DFT results

Crystal & System & Theory & Length of the newly formed Si-Si bond in the product [angstrom] & d(Cl-Si) of the new bond, product [angstrom] \\
\hline
Si(111) surface with all other surface sites capped by H & reaction SiCl4(g) → SiCl3* + Cl* (dissociative adsorption) at two neighbouring top atoms (bare Si and bare Si), surface supercell of 1.15 nm² & r2SCAN+rVV10 & 2.36 & 2.08 \\